Computed values

Within DFT (r2SCAN), Bi4Sc5Te (I4/m, #87) is found to have an a-axis length of 9.461 Å, a lattice constant c of 5.990 Å, a density of 7.361 g/cm3, an average distance from each atom to its closest neighbor of 2.979 Å and a minimum distance between any two atoms of 2.977 Å.
Within DFT (r2SCAN), Cd5HgS4Se2 (P3m1, #156) is found to have an a-axis length of 4.227 Å and a lattice constant c of 20.65 Å.
HfSnZr (P4/nmm, #129) was studied in DFT (r2SCAN), where its a-axis length equals 4.147 Å, its lattice constant c equals 7.916 Å, its density equals 9.475 g/cm3, its average distance from each atom to its closest neighbor equals 2.953 Å and its minimum distance between any two atoms equals 2.932 Å.
A S substitutional on P (S_P) in CdPPd5 (P4/mmm, #123) (1-in-4 replacement) was studied in DFT (r2SCAN), where its a-axis length equals 3.942 Å, its lattice constant c equals 6.991 Å, its mean distance between the dopant and its 8 nearest neighbours equals 2.440 Å and its relative variation of the volume per atom equals 0.287 %.
Mn substituting for Zn in Cd3ZnS3Te (Cm) (1 in 4) was studied in DFT (r2SCAN), where its a-axis length equals 15.59 Å, its lattice parameter b equals 4.189 Å, its lattice constant c equals 7.241 Å, its mean distance between the dopant and its 4 nearest neighbours equals 2.530 Å and its relative variation of the volume per atom equals 0.570 %.
Within DFT (r2SCAN), La substituting for Sr in Na2SrO2 (P-3m1) (1 in 6) is found to have an a-axis length of 3.770 Å, a lattice constant c of 6.282 Å and a mean distance between the dopant and its 6 nearest neighbours of 2.499 Å.
Within hybrid DFT (HSE06), SnTe4Ti (I-4, #82) is found to have an a-axis length of 6.336 Å and a lattice constant c of 11.35 Å.
Within DFT (r2SCAN), FrK2F3 (P-3m1) is found to have an a-axis length of 3.967 Å and a lattice constant c of 9.702 Å.
Within DFT (r2SCAN), a Bi substitutional on Sn (Bi_Sn) (site 1 of 3) in Ge8Si5Sn3 (Pm, #6) (1-in-6 replacement) is found to have an a-axis length of 7.073 Å, a lattice parameter b of 4.078 Å, a lattice constant c of 13.63 Å, a mean distance between the dopant and its 4 nearest neighbours of 2.726 Å and a relative variation of the volume per atom of 1.129 %.
Sc2PdCu2 (P4/mbm) was studied in DFT (r2SCAN), where its a-axis length equals 6.909 Å and its lattice constant c equals 3.462 Å.
Within DFT (r2SCAN), a Ge substitutional on C (Ge_C) in MAX-phase CGaTi2 (1-in-8 replacement) is found to have an a-axis length of 3.124 Å, a lattice constant c of 13.39 Å, a mean distance between the dopant and its 6 nearest neighbours of 2.341 Å and a relative variation of the volume per atom of 3.932 %.
B3RhW3 (Cmcm, #63) was studied in DFT (r2SCAN), where its a-axis length equals 3.194 Å, its lattice parameter b equals 8.636 Å and its lattice constant c equals 11.08 Å.
Zn substituting for Ni in SrNi4Cu8 (C2/m) (1 in 8) was studied in DFT (PBEsol), where its a-axis length equals 9.675 Å, its lattice parameter b equals 8.388 Å, its lattice constant c equals 4.739 Å, its mean distance between the dopant and its 10 nearest neighbours equals 2.500 Å and its relative variation of the volume per atom equals 1.131 %.
AgCu2In2Ni (P3m1, #156) was studied in DFT (r2SCAN), where its a-axis length equals 4.429 Å and its lattice constant c equals 5.416 Å.
Within DFT (r2SCAN), Ag2Se3Si (P21/c, #14) is found to have an a-axis length of 6.861 Å, a lattice parameter b of 6.968 Å, a lattice constant c of 13.84 Å and an angle between the a and c axes of the conventional cell of 117.8 degrees.
Within DFT (PBEsol), Fe6CoPt (I4/mmm) is found to have an a-axis length of 5.756 Å and a lattice constant c of 5.725 Å.
Within DFT (PBEsol), Pd substituting for Co in CoAg4Al3 (Pmm2) (1 in 4) is found to have an a-axis length of 2.959 Å, a lattice parameter b of 7.158 Å, a lattice constant c of 5.789 Å, a mean distance between the dopant and its 4 nearest neighbours of 2.536 Å and a relative variation of the volume per atom of 1.071 %.
Pd substituting for Co (site 2 of 2) in Ru3Co2NiCu2 (C222) (1 in 8) was studied in DFT (r2SCAN), where its a-axis length equals 5.205 Å, its lattice parameter b equals 7.289 Å, its lattice constant c equals 5.197 Å, its mean distance between the dopant and its 12 nearest neighbours equals 2.642 Å and its relative variation of the volume per atom equals 1.074 %.
Within DFT (r2SCAN), a Hg substitutional on Ga (Hg_Ga) (next to 2 Al and 3 Ga) in AlGa6La (P4/mmm, #123) (1-in-24 replacement) is found to have an a-axis length of 4.672 Å, a lattice constant c of 7.383 Å, a mean distance between the dopant and its 5 nearest neighbours of 2.704 Å and a relative variation of the volume per atom of 0.882 %.
Within DFT (r2SCAN), Al3Mn4Ta (P4/mmm, #123) is found to have an a-axis length of 3.140 Å, a lattice constant c of 11.71 Å, a density of 6.926 g/cm3, an average distance from each atom to its closest neighbor of 2.653 Å and a minimum distance between any two atoms of 2.651 Å.
Within DFT (r2SCAN), Au3Cu2Zn3 (P-62m) (remark: doubtful: the k-mesh, or the interpolation on it, may be too coarse) is found to have an a-axis length of 7.128 Å and a lattice constant c of 2.783 Å.
Within DFT (r2SCAN), a Mo substitutional on W (Mo_W) in CrO4W (Cmmm, #65) (1-in-4 replacement) (remark: not the ground state) is found to have an a-axis length of 6.433 Å, a lattice parameter b of 6.688 Å, a lattice constant c of 2.947 Å, a mean distance between the dopant and its 6 nearest neighbours of 2.032 Å and a relative variation of the volume per atom of 0.565 %.
A S substitutional on Se (S_Se) in P2Se (P21/m, #11) (1-in-8 replacement) was studied in r2SCAN+D3(BJ), where its a-axis length equals 5.253 Å, its lattice parameter b equals 3.366 Å, its lattice constant c equals 7.425 Å, its mean distance between the dopant and its 2 nearest neighbours equals 2.166 Å and its relative variation of the volume per atom equals -0.780 %.
A 2D sheet of In4S2Se3Te was studied in hybrid DFT (HSE06), where its a-axis length equals 3.946 Å, its lattice parameter b equals 6.988 Å and its height difference Δz between the highest and lowest atoms equals 6.853 Å.